Computed values

Crystal	Symmetry	Case	observed	Method	Remark	Result
Nb₂CSi	R3̄m	-	-	GGA-PBE	-	density of states N(E) averaged over approximately EF ± 0.2 eV 0.673 states/eV per atom; ⟨vF⟩ 4.846 10⁵ m/s
alpha-PbO2-type SnO2	Pbcn	-	SnO2 (cassiterite, P42/mnm): static permittivity 14 (natural mineral grains)	GGA-PBEsol	doubtful	static dielectric constant κ 13
ZrNi₂ intermetallic	Fd3̄m	at 1.5 GPa	-	DFT-LDA	-	calculated bandgap 0.0 eV
CdSnO2	P4mm	at 1 GPa	-	rev-vdW-DF2	-	lowest optical phonon frequency at Γ (imaginary shown as negative) 112.2 cm-1
Ni5Te8	P-3m1	on the lattice of Cr5Te8	-	GGA-PBE	-	calculated bandgap 0.0 eV
strontium mercury arsenide (SrHg₂As₂)	P3̄m1	-	-	SCAN	doubtful: it includes the strain energy of another functional's geometry	enthalpy of formation -0.5 eV/atom
NiAs-type BaO	P6₃/mmc	+1% biaxial strain in the (0001) plane	-	MACE-MPA-0 (machine-learned potential)	-	energy relative to the unstrained structure 2.039 meV per atom; average in-plane stress (tensile positive) 1.500 GPa
lead hafnium titanium oxide (Pb₃HfTi₂O₉)	P4mm	-	-	GGA-PBE	-	cell volume per atom 14 A^3/atom
Hg₃S₂Se	P3m1	-	-	GGA-PBE	-	lowest optical phonon frequency at Γ (imaginary shown as negative) 16.62 cm-1
ordered AlAs₀.₅Sb₀.₅	R3m	+1.6% biaxial strain in the (10-10) plane	-	HSE06@PBE	-	calculated minimum direct band gap 0.776 eV
thallium rubidium lead iodide (TlRbPb₂I₆)	P4/mmm	-	-	PET-MAD-S 1.6 (machine-learned potential)	-	enthalpy of formation -1.0 eV/atom
ScNbN₂Br₂	-	2D slab	-	GGA-PBEsol	-	calculated bandgap 0.8 eV
Li4AgCuBi2	R3m	-	-	PET-OMat-S (machine-learned potential)	without LO-TO splitting	ω_max(Γ) 323 cm-1
ordered Cd₀.₇₅Zn₀.₂₅Se	Cm	-1% biaxial strain in the (010) plane	-	GGA-PBE	-	calculated bandgap 0.8 eV
NaLaSeTe	R3m	-	-	GGA-PBE	-	enthalpy of formation -1.6 eV/atom
Mo₆AgPt intermetallic	Pm3̄	-	-	PET-OMAD-S (machine-learned potential)	-	GH 90.60 GPa; VRH-averaged elastic modulus E 242.9 GPa; second-order elastic constant C11 448.3 GPa; second-order elastic constant C12 156.9 GPa; second-order elastic constant C44 65.27 GPa
Mo₂NbCN₂	Pm	-	-	GGA-PBE	-	density of states N(E) averaged over approximately EF ± 0.2 eV 0.417 states/eV per atom
iridium nickel germanide (IrNiGe₂)	Pmn2₁	-	-	MS2	doubtful: it includes the strain energy of another functional's geometry	enthalpy of formation -0.4 eV/atom
MgSn₄S₃Se₂	Cm	-	-	GGA-PBE	-	enthalpy of formation -0.6 eV/atom
ordered W₀.₅Mo₀.₅N	Imm2	-1% uniaxial strain along [100]	-	SevenNet-l3i5 (machine-learned potential)	-	cell volume per atom 10 A^3/atom
InAlO3	R3m	-2% biaxial strain in the (11-20) plane	-	GGA-PBEsol	doubtful	distance from Al to its farthest first-shell neighbor 1.882 angstrom
PtNi₃SiGe₃	Pm	-	-	MACE-MPA-0 (machine-learned potential)	-	lowest optical phonon frequency at Γ (imaginary shown as negative) 78.69 cm-1
ordered Hf₀.₅Zr₀.₅SnO₄	C2/m	-	-	GGA-PBE	-	D_calc 6.872 g/cm^3; mean NN distance 2.094 angstrom; length of lattice vector a 9.741 angstrom; b-axis lattice constant 6.465 angstrom; unit cell dimension c 4.873 angstrom; interaxial angle β in the conventional cell 90.49 °
ordered Mg₀.₅Zn₀.₅Se	R3̄m	-	-	GGA-PBEsol	doubtful: the cell is unstable against strain in DFT	GH 39.65 GPa; VRH-averaged elastic modulus E 99.63 GPa; second-order elastic constant C11 122.2 GPa; second-order elastic constant C12 44.00 GPa; second-order elastic constant C13 39.29 GPa; second-order elastic constant C33 124.3 GPa